Calculated properties

AuScAs$_{2}$O$_{7}$ in C2; DFT-r2SCAN; mean Bader charge (Au) 0.57 e; mean Bader charge (Sc) 2.21 e; mean Bader charge (As) 2.86 e; mean Bader charge (O) -1.22 e